[LAK] SrSnSeTe (Pmm2, no. 25) (remark: doubtful: it includes the strain energy of another functional's geometry): formation enthalpy = -1.14 eV atom⁻¹
[r²SCAN] PtAl (P3m1, no. 156): formation enthalpy = -0.61 eV atom⁻¹; vs lab value: PtAl (P213): formation enthalpy -47.95 kcal/mol, or -1.04 eV/atom (298 K)
[HSE] ZrTa2Pd3Zn6 (Imm2, no. 44): theoretical band gap = 0.00 eV
[GGA-PBEsol] BaGaGe (P-6m2, no. 187): in-plane ρλ product = 15.26 10⁻¹⁶ Ω m², product of resistivity and electron mean free path along the c direction = 44.58 10⁻¹⁶ Ω m²
[GGA-PBEsol] La2GeMoO8 (I-4, no. 82), under biaxial strain of +1.6% in the (001) plane (remark: without LO-TO splitting): highest phonon wavenumber at q = 0 (without LO–TO splitting) = 870 1/cm
[r²SCAN] ordered Ta0.5Nb1.5Mn (Fmm2, no. 42): DOS within ~0.4 eV of E_F = 1.012 states/eV per atom, spin polarization ratio near the Fermi energy = -7.02 %, Γ-point frequency of the computational cell's topmost phonon branch = 289.5 1/cm, highest spin magnetic moment among all atomic sites = 2.187 μ_B, energy relative to the composition-weighted average of Nb2Mn and Ta2Mn in their I4/mcm forms = 0.810 meV/atom
[HSE] tetragonal CaCl2: theoretical direct band gap = 6.869 eV; vs lab value: CaCl2 (Pnnm): band gap 10.5 eV (single crystal, XPS and quantum yield)
[r²SCAN] CdGa4As4S (R3m, no. 160) (remark: doubtful): phonon thermal conductivity along the c-axis at room temperature = 9.112 W m⁻¹ K⁻¹
[PET-OMAD-S (machine-learned potential)] MgHfIrGa (F-43m, no. 216): mean atomic volume = 16.1 Å³ per atom
[r²SCAN] CsPdBr3 (C2/m, no. 12), +4.5% (100) biaxial strain, out-of-plane dimension fixed: softest optical mode frequency at q = 0 (negative if unstable) = 11.52 1/cm, mean electronic dielectric constant ε_∞ = 3.186, directionally averaged long-wavelength refractive index = 1.785
[r²SCAN] ZrO2 (Pnma): softest optical mode frequency at q = 0 (negative if unstable) = 60.65 1/cm, lattice thermal conductivity (κ_xx + κ_yy + κ_zz)/3 at room temperature = 12.53 W m⁻¹ K⁻¹, isotopically pure lattice thermal conductivity κ_pure at room temperature, averaged over x, y and z = 12.68 W m⁻¹ K⁻¹; vs lab value: ZrO2 (phase not stated): thermal conductivity 2 W/(m K) (ceramic, stabilised)
[PBEsol+DMFT] PdO2 (P-3m1, no. 164): maximum PM-phase persistent d-shell moment = 0.029 μ_B, max. d-shell μ_inst = 1.117 μ_B
[GGA-PBEsol] B6NP5 (P3m1, no. 156): elastic stiffness c13 = 53.88 GPa, elastic stiffness c33 = 465.7 GPa, elastic stiffness c44 = 144.7 GPa, Poisson's ratio (Hill) = 0.195, hardness (Vickers, empirical estimate) = 21.02 GPa, polycrystalline longitudinal elastic wave velocity v_l = 10.99 km s⁻¹
[HSE] Ba5Mg (P4/mmm, no. 123): DOS within ~0.2 eV of E_F = 1.283 states/eV per atom
[GGA-PBEsol] ordered Sc0.5In0.25Al0.25N (R3m, no. 160): θ_D from the mean sound velocity = 737.9 K
[PET-OMat-S (machine-learned potential)] La5Ag (P4/mmm), +1% biaxial strain in the (110) plane: energy relative to the unstrained structure = 0.948 meV/atom, mean in-plane stress σ_∥ (positive = tensile) = 0.443 GPa
[r²SCAN] CrB-type YSi, -1.6% [100] uniaxial strain (remark: without LO-TO splitting): highest phonon wavenumber at q = 0 (without LO–TO splitting) = 334 1/cm
[PBEsol+DMFT] Fe5Ga (Cmmm): maximum PM-phase persistent d-shell moment = 2.119 μ_B, max. d-shell μ_inst = 2.489 μ_B
[r²SCAN] Co3Rh (Pm-3m, no. 221), lattice parameters set to Ir3Rh values: total magnetic moment per atom = 1.81 μB/atom
[HSE] chalcopyrite ZnSiSb2 (remark: doubtful: it includes the strain energy of another functional's geometry): formation enthalpy = -0.04 eV atom⁻¹
[MACE-MPA-0+D3(BJ) (machine-learned potential)] Bi3SbTe6 (Cm, no. 8): Γ-point frequency of the computational cell's topmost phonon branch = 167.9 1/cm, energy relative to the composition-weighted average of Sb2Te3 and Bi2Te3 in their P-3m1 forms = 1.036 meV/atom
[HSE] W2CuPt (P4/mmm, no. 123): theoretical band gap = 0.00 eV
[r2SCAN+D3(BJ)] LuTiNO2 (I2_12_12_1, no. 24): mean atomic volume = 11.1 Å³ per atom
[r²SCAN] CuAu-ordered GaAlN2 (P-4m2), at 7.5 GPa: theoretical direct band gap = 3.627 eV
[PET-OMat-S (machine-learned potential)] KCu2As2 (I4/mmm, no. 139): K_0 = 57 GPa
[GGA-PBEsol] Pb2AsI (R-3m, no. 166): elastic stiffness c33 = 55.42 GPa, elastic stiffness c44 = 28.17 GPa, Poisson's ratio (Hill) = 0.280, polycrystalline longitudinal elastic wave velocity v_l = 2.917 km s⁻¹, polycrystalline shear wave velocity = 1.612 km s⁻¹, θ_D from the mean sound velocity = 166.1 K
[HSE06+D3(BJ)] Ga2Al2Te5S (Cm) (remark: doubtful: this method may have relaxed the cell to another structure than the given one): formation enthalpy = -0.50 eV atom⁻¹
[r²SCAN] LiTeO3F (C2/m, no. 12): average electron effective mass = 0.67 m0
[DFT-LDA] HfS (I4_1md, no. 109), under biaxial strain of -3% in the (001) plane: mean atomic volume = 15.7 Å³ per atom
[DFT-LDA] Nb3Se (Pm-3n, no. 223): DOS within ~0.2 eV of E_F = 0.614 states/eV per atom
[vdW-DF2] TiTaWMo (Pmmm, no. 47): formation enthalpy = -0.07 eV atom⁻¹
[GGA-PBEsol] Ti3Zn2Al (P4/mmm, no. 123): elastic stiffness c33 = 159.6 GPa, elastic stiffness c44 = 111.8 GPa, Poisson's ratio (Hill) = 0.312